DFT results

r2SCAN meta-GGA predicts that MgNi$_{2}$O$_{5}$ (space group #63) has a bulk modulus of 82 GPa. r2SCAN meta-GGA gives Sc$_{2}$GeSe (space group #194) a bulk modulus of 81 GPa.